DFT results

According to HSE06-D3(BJ)//r²SCAN+rVV10, the reaction O-H* + O-Sn(NMe2)3* → (O)2Sn(NMe2)2* + HNMe2 (later ligand exchange; following O-H* + Sn(NMe2)4 → O-Sn(NMe2)3* + HNMe2; the grafted Sn is bonded to two O of the surface) on m-HfO$_2$($\bar{1}$11) surface with mixed hydroxylation, 2.3 bridging and 2.3 terminal OH per nm² (1.31 nm² cell) (remark: not checked against measurements; other bonds change too) has an E$_{rxn}$ to fully separated products of 1.89 eV and a ΔE$_{des}$ of the gaseous product of 1.09 eV.
According to RPBE//rev-vdW-DF2, the reaction Ir(CH2CH)(C2H4)(acac)* → Ir(CH2CH)(acac)* + C2H4* on Ir(100) (acac: acetylacetonate) (remark: this method puts whole depositions too far uphill) has a ΔE$_r$ (each adsorbed species calculated separately) of -0.11 eV.
According to r²SCAN ΔSCF on r²SCAN+rVV10 geometries, a surface Rh atom (bonded to 9 Rh, and to Cl and Ta of the adsorbate; 0.1 Å above the adsorbate-free surface's top heavy atom; one of 2 alike) beside the adsorbed product of the step TaCl5 → TaCl4* + Cl* on pristine rhodium (111) substrate (coverage 1.01 per nm²) (remark: its lab check passed, but had no case like this; the product may have lower forms) has a Rh 3d5/2 binding energy (referenced to the Fermi level, calibrated to one measured line) of 306.95 eV, a Rh 3d5/2 CLS relative to the substrate component of -0.27 eV, a Rh 3d5/2 initial-state shift vs. the substrate line of -0.37 eV and a core-hole screening contribution to the Rh 3d5/2 BE shift relative to the substrate signal of 0.10 eV.
At the LDA on r²SCAN+rVV10 geometries level, a shorted capacitor of polar (Pca21) ZrO2 (001) on Ti-ended TiN(111) and under Mo(110) (8 cation planes thick, rock-salt TiN and bcc Mo strained to fit the film, abrupt single-domain model, polarization counted from cubic fluorite, polarized toward the top interface) (remark: not checked against measurements) shows an out-of-plane electric field E$_{film}$ (negative if opposed to the polarization P) of 3.0 MV/cm.
According to optB88-vdW//rev-vdW-DF2, the reaction 5 TiCl$_4$(g) + 32 SiHCl$_3$(g) → Ti$_5$Si$_3$(s) + 29 SiCl$_4$(g) + 16 H$_2$(g) (remark: this method missed its lab check, putting depositions too far uphill) has a reaction energy (electronic) of 4.44 eV, a reaction free energy at 200 °C with each gas at 1 bar of 2.69 eV, a reaction free energy at 300 °C with each gas at 1 bar of 2.44 eV and a reaction free energy at 400 °C with each gas at 1 bar of 2.18 eV.
According to PBE0-D3(BJ)/SMD//B3LYP-D4, the aqueous cleavage of the Si-O bond of Si(CH3)(OH)2-OSi(OH)3 (a cluster model of a low-k organosilicate) by F⁻ with NH4⁺ (3 further explicit waters, etchant at 1 mol/L, its parts already together, associative path) (remark: this method missed its lab check) has an activation free energy at 25 °C (largest rise from the reactants or any earlier minimum) of 63.8 kJ mol⁻¹ and a decadic logarithm of the Eyring–Polanyi rate per bond in s⁻¹ at 25 °C with the pre-formed etchant complex at 1 mol dm⁻³ of 1.6.
At the PBEsol on r²SCAN geometries level, Os substituting for Ti in orthorhombic TiSi (titanium monosilicide) (Pnma) (rich limits set by the pure elements or spontaneous vacancies, ignoring other compounds) (remark: not checked against measurements) shows a heat of solution of bulk osmium at the Ti-rich limit of 2.12 eV and a heat of solution of bulk osmium at the Si-rich limit of 0.41 eV.
At the RPBE//r²SCAN+rVV10 level, the reaction Ti(NMe2)4 → Ti(NMe2)3* + NMe2* (dissociative adsorption) on InP(110) clean surface (1.47 nm² cell) (remark: r2SCAN+rVV10 missed its lab check on barriers; a higher saddle may lie on the way; the saddle covers only a later part of the step; the saddle may be that of another motion) shows an activation barrier from the adsorbed state of 0.25 eV, a saddle-point energy relative to the separated reactants of 1.16 eV and an overall barrier height, largest energy difference between any state and a later, higher one of 1.16 eV.
At the r2SCAN meta-GGA level, cubic GaSb (gallium(III) antimonide) (F$\bar{4}$3m) (in tension along [111], other stresses relaxed) shows a ρv² of the slowest elastic wave at 10% elongation of 17.3 GPa and a ρv² of the slowest elastic wave at 12.5% elongation of 15.4 GPa.
At the r²SCAN+rVV10 level, initially pristine α-Al$_2$O$_3$(1$\bar{1}$02) after substitution of 2 Cl for each of 4.1 O atoms per nm² (1.22 nm² cell) (remark: a rebuilt layer, which a real surface needn't reach) shows an avg. Bader partial charge, added Cl on 2 Al of -0.83 e and a d(Cl-Al), mean for added Cl bonded to 2 Al of 2.343 Å.
According to rev-vdW-DF2, the step in which adsorbed CH$_2$CH$_2$I and adsorbed O react to give adsorbed CH$_2$ICH and adsorbed OH on W(110) (remark: not checked against measurements) has a ΔE$_r$ (each adsorbed species calculated separately) of 1.03 eV.
At the LC-ωPBE-D3(BJ)/SMD//B3LYP-D4 level, the aqueous cleavage of the Si-Si bond of SiHF2-SiH3 (a cluster model of silicon) by acid hydrolysis with H3O⁺ (3 further explicit waters, etchant at 1 mol/L, an alternative to the lowest path found, direct path with no adduct) (remark: this method missed its lab check; probably too high, as the hydronium must stay beside the bond) shows an activation free energy at 25 °C (largest rise from the reactants or any earlier minimum) of 165.8 kJ mol⁻¹.
At the r²SCAN ΔSCF on r²SCAN+rVV10 geometries level, a C atom (in CH3; bonded to 3 H, and to 3 Ta of the surface; one of 2 alike) of the adsorbed product of the step AlMe2* → AlMe* + Me* (earlier: AlMe3 monomer dissociates at its bond to Me) on pristine tantalum (110) substrate (coverage 0.81 per nm²) (remark: its lab check passed, but had no case like this; the product may have lower forms) shows a C 1s binding energy (referenced to the Fermi level, calibrated to one measured line) of 284.06 eV.
At the r2SCAN meta-GGA level, an In atom (with a share of the trapped electrons; neighbours O at 2.10, 2.10 and 2.14 Å; nearest metal Ga at 2.54 Å; 4.96 Å from the defect) at interstitial H (charge -1; as a hydroxyl; nearest metals Ga at 2.4 Å, Ga at 2.4 Å, Ga at 2.5 Å, In at 2.6 Å and Ga at 3.1 Å) in amorphous In-Ga-O with In:Ga = 1:2 (remark: a learned potential made the glass; metals trap two of the electrons, and in HSE06 such forms are almost never as stable as charge +1; includes a lasting rearrangement of the glass) shows an increase in s-electron count within the atomic sphere relative to the same atom without the defect of 0.16.
At the rev-vdW-DF2 level, the ZrSSe-on-GaSe heterobilayer in the AbbA CbA stacking, ZrSSe planes S-Zr-Se bottom to top (sites lettered from the bottom, anions in capitals, strained to a common lattice) (remark: not checked against measurements) shows an electrostatic potential jump from the vacuum below to the vacuum above of -95.2 mV, an interlayer shear mode of rigid layers of 16.1 cm⁻¹ and an interlayer breathing mode frequency in the rigid-layer approximation of 30.4 cm⁻¹.
According to HISS, V_O near the SiO$_2$/Si(110) interface (3.4 Å into the amorphous SiO2 from interface 2, at a site bonded to 2 Si) (remark: one site in one model; its rebonding leaves an atom further out short of a bond; the same calculation in HSE06 missed its lab check) has a +2/0 trap level above the silicon valence band edge of 0.00 eV.